First-principles data

1. MoPd3 (Pm-3m): DFT (r2SCAN) average DOS within approximately ±0.4 eV of the Fermi level 0.695 states/eV per atom, largest local spin magnetic moment μ_spin 1.895 Bohr magnetons